Q: What does SOGGA11 give for Al substituting for Te (6-fold site) in Te4O9 (R-3) (1 in 8)?
A: The total spin moment per cell is 1 μ_B and the largest single-site spin moment (m_max) is 0.164 μ_B.

Task: estimate the LDA result for the Te_As defect in cobalt arsenide sulfide (No. 29) (1 out of 8) (remark: doubtful: the moment doesn't fit the electron count, so bands are partly filled on this k-mesh).
Answer: total spin moment per cell 0.627 μ_B and largest single-site spin moment (m_max) 0.095 μ_B

Task: estimate the HSE06 result for vanadium incorporated on the Cd sublattice in Cd2HgTe3 (No. 5) (5.56% V substitution).
Answer: total spin moment per cell 3 μ_B and largest single-site spin moment (m_max) 2.617 μ_B

Task: estimate the HISS result for Nb substituting for Zr in Ba2ZrTiO6 (Fm-3m) (1 in 4) (remark: doubtful).
Answer: total spin moment per cell 0.500 μ_B and largest single-site spin moment (m_max) 0.097 μ_B

Task: estimate the PBEsol result for the Ag_Ir defect in Ir2Ni8Zn (No. 12) (1 out of 6) (remark: doubtful: two programs disagree under PBEsol).
Answer: total spin moment per cell 2.098 μ_B

Q: What does LDA give for the neutral Te_i defect in Sr4Te3 (No. 166) (28-atom simulation cell)?
A: The total spin moment per cell is 0.006 μ_B and the largest single-site spin moment (m_max) is 0.001 μ_B.

Q: What does DD-RSH-CAM give for the neutral v_Ba defect in Ba2VN3 (No. 63) (36-atom simulation cell)?
A: The total spin moment per cell is 2 μ_B and the largest single-site spin moment (m_max) is 0.441 μ_B.

Q: What does LDA give for the Mo_Sn defect in chalcopyrite zinc tin diarsenide (No. 122) (1 out of 8)?
A: The total spin moment per cell is 1.925 μ_B and the largest single-site spin moment (m_max) is 1.298 μ_B.

Q: What does optB88-vdW give for the Cu_S defect (site 1 of 3) in zirconium trisulphide (No. 11) (1 out of 24) (remark: doubtful)?
A: The total spin moment per cell is 0.111 μ_B and the largest single-site spin moment (m_max) is 0.009 μ_B.

Task: estimate the optB86b-vdW+U result for vanadium incorporated on the W sublattice in Mg3WN4 (No. 31) (1 out of 4).
Answer: total spin moment per cell 0.998 μ_B and largest single-site spin moment (m_max) 0.168 μ_B

Q: What does RS-DDH give for the In_Ge defect in La2GeMoO8 (No. 82) (1 out of 5)?
A: The total spin moment per cell is 1 μ_B.

Q: What does r2SCAN+rVV10 give for Cu substituting for Hg in MgHgZn2S4 (I-42m) (1 in 4) (remark: doubtful: the moment doesn't fit the electron count, so bands are partly filled on this k-mesh)?
A: The total spin moment per cell is 0.786 μ_B and the largest single-site spin moment (m_max) is 0.336 μ_B.

Q: What does r2SCAN+rVV10 give for the Re_Sb defect (next to 6 Se) in Sb2Se2Te (No. 160) (12.5% Re substitution)?
A: The total spin moment per cell is 2 μ_B and the largest single-site spin moment (m_max) is 1.239 μ_B.

Q: What does TASK give for the Ge_P defect (site 5 of 5) in Ba2P7Br (No. 11) (1 out of 28)?
A: The total spin moment per cell is 1 μ_B and the largest single-site spin moment (m_max) is 0.172 μ_B.

Q: What does r2SCAN+D3(BJ) give for Zn substituting for Ga in Ga2Ti2O7 (P21/c) (1 in 8)?
A: The total spin moment per cell is 1 μ_B and the largest single-site spin moment (m_max) is 0.691 μ_B.

Q: What does PBEsol give for the neutral Ti_Li defect in Li2BaTiO4 (No. 121) (32-atom simulation cell)?
A: The total spin moment per cell is 1 μ_B and the largest single-site spin moment (m_max) is 0.383 μ_B.